DFT results

- Pt<sub>5</sub>GaP in P4/mmm: r²SCAN D<sub>calc</sub> 16.94 g/cm3, average nearest-neighbor distance 2.528 angstrom, lattice parameter along the a axis 3.913 angstrom, cell parameter along the c axis 6.888 angstrom, average distance from the Ga site to its 12 nearest neighbors 2.787 angstrom [experiment: a = 3.897, c = 6.651 Å (tetragonal)]
- MgIrZn2 in P4/mmm: r²SCAN D<sub>calc</sub> 10.01 g/cm3, average nearest-neighbor distance 2.725 angstrom, lattice parameter along the a axis 3.853 angstrom, cell parameter along the c axis 3.880 angstrom, average distance from the Ir site to its 12 nearest neighbors 2.731 angstrom
- AuSeH in P-1: r2SCAN+D3(BJ) D<sub>calc</sub> 7.301 g/cm3, average nearest-neighbor distance 1.869 angstrom, lattice parameter along the a axis 3.672 angstrom, lattice parameter b 6.187 angstrom, cell parameter along the c axis 6.432 angstrom, average distance from the Se site to its 3 nearest neighbors 2.464 angstrom
- Ta<sub>2</sub>Nb<sub>3</sub>Mn in R-3m: r²SCAN (remark: doubtful) D<sub>calc</sub> 11.18 g/cm3